First-principles data

| compound | symmetry | system | method | remark | result |
|---|---|---|---|---|---|
| (100) tetragonal Mn3Co surface | I4/mmm, #139 | film thickness 6.9 Å | DFT (PBEsol) | doubtful | net spin moment 1.2 μ_B/atom |
| CuCr4AlSe8 | F-43m | - | HSE06 hybrid DFT | - | calculated widest gap in the density of states around EF 1.152 eV; calculated E_LUMO − E_HOMO 1.152 eV; largest atomic spin magnetic moment 3.233 Bohr magnetons |
| Zr5Ti3Pd2Au2 | Imm2 | - | r2SCAN+SOC | - | calculated band gap 0.0 eV |
| HfRhGe | P31m | - | r2SCAN meta-GGA | - | a-axis length 6.570 Å; lattice parameter c 3.924 Å |
| (100) tetragonal LaSc2Al2 surface | P4/mbm, #127 | film thickness 17.0 Å | r2SCAN+D3(BJ)-ATM+SOC | - | near-Fermi-level density of states (DOS, window half-width ≈ 0.2 eV) 0.913 states/eV per atom |
| Sr3BeN2O | P4/mmm | Mg substituting for Be, 1 in 4 | MS1 | - | substitution energy E_sub 2.4 eV |
| (10-10) trigonal HfPdNiAl surface | P-3m1, #164 | film thickness 10.8 Å | HISS | - | near-Fermi-level density of states (DOS, window half-width ≈ 0.2 eV) 0.382 states/eV per atom |
| Ir2RhCo3 | P3m1 | (11-20) surface, 5.3 Å film | vdW-DF-C09 | - | net spin moment 0.9 μ_B/atom |
| orthorhombic Sc3ZrN4 | Cmmm, #65 | O_N center (next to 4 Sc and 2 Zr), 1-in-16 replacement | r2SCAN meta-GGA | - | a-axis length 6.389 Å; lattice parameter b 9.021 Å; lattice parameter c 3.195 Å; average distance from the dopant site to its 6 nearest neighbors 2.299 Å; change in average atomic volume -0.156 % |
| cubic Nb12BiSb3 | Fm-3, #202 | - | PET-MAD-S 1.6 (machine-learned potential) | - | arithmetic mean of the Voigt and Reuss shear moduli 82.43 GPa; VRH-averaged elastic modulus E 209.1 GPa; largest normal-mode wavenumber at the simulation cell's Brillouin-zone center 222.1 1/cm; ΔH_mix relative to Nb3Bi (Pm-3n) and Nb3Sb (Pm-3n) -1.357 meV/atom; isotropic Poisson ratio (VRH) 0.268; polycrystalline longitudinal sound velocity 5.266 km s⁻¹ |
| (111) L12 TiAl3 surface | - | film thickness 9.1 Å | DFT (PBEsol) | - | E_vac − EF 4.4 eV |
| tetragonal Ta2NbSb | P42/mmc, #131 | neutral V_Nb center, 32-atom simulation cell | r2SCAN meta-GGA | - | average outward displacement of the defect's nearest neighbors 0.004 Å; displacement d_max of the most displaced host atom 0.065 Å |
| (010) monoclinic YNb2O6 surface | C2/m, #12 | film thickness 5.7 Å | r2SCAN meta-GGA | - | average nearest-neighbor distance 1.942 Å; extent of the slab's atomic coordinates along the surface normal 4.673 Å; minimum interatomic distance 1.800 Å |
| La2Rh2Ga | Cmce | - | PET-OMat-S (machine-learned potential) | - | lowest q = 0 optical phonon frequency ν_opt (minus sign if imaginary) 53.55 1/cm |
| monoclinic SnPtO4 | P2/m, #10 | Sb_Sn center, 1-in-4 replacement | r2SCAN meta-GGA | - | calculated E_LUMO − E_HOMO 0.000 eV |
| (110) tetragonal LaYAu4 surface | P4/mmm, #123 | film thickness 10.6 Å | mTASK | - | near-Fermi-level density of states (DOS, window half-width ≈ 0.2 eV) 0.414 states/eV per atom |
| (101) tetragonal K2SCl4Br2 surface | I4/m, #87 | film thickness 17.0 Å | HSEsol | - | VBM depth below vacuum 6.7 eV |
| (010) monoclinic InAl2NAs2 surface | Cm, #8 | film thickness 3.7 Å | HSE06 hybrid DFT | - | calculated minimum vertical band gap 2.633 eV |
| trigonal Mg3NbCo8 | P3m1, #156 | neutral V_Mg center (next to 12 Co, 1 Mg and 3 Nb), 36-atom simulation cell | r2SCAN+rVV10 | - | near-Fermi-level density of states (DOS, window half-width ≈ 0.4 eV) 0.820 states/eV per atom; spin polarization near the Fermi level -46.53 %; largest atomic spin magnetic moment 1.859 Bohr magnetons |
| MgO2 | Pa-3 | Rh substituting for Mg, 1 in 8 | vdW-DF | doubtful: it includes the strain energy of another functional's geometry | substitution energy E_sub 5.5 eV |
| La3N2S | P-3m1 | - | SevenNet-0 (machine-learned potential) | - | arithmetic mean of the Voigt and Reuss shear moduli 31.87 GPa; VRH-averaged elastic modulus E 86.46 GPa; C11 144.4 GPa; C12 91.33 GPa; C13 73.27 GPa; C33 140.8 GPa |
| (110) cubic ScHfIrCu surface | F-43m, #216 | film thickness 11.4 Å | DFT (PBEsol) | - | E_surf 1.7 J m⁻² |
| rhombohedral IrCoNi2Al4 | R-3m, #166 | Pd_Ir center, 1-in-4 replacement | r2SCAN meta-GGA | - | near-Fermi-level density of states (DOS, window half-width ≈ 0.4 eV) 0.363 states/eV per atom; spin polarization near the Fermi level -17.68 %; largest atomic spin magnetic moment 1.278 Bohr magnetons |
| tetragonal TiAlN2 | I-42d, #122 | Zn_Al center, 1-in-8 replacement | DFT (PBEsol) | - | near-Fermi-level density of states (DOS, window half-width ≈ 0.4 eV) 0.499 states/eV per atom |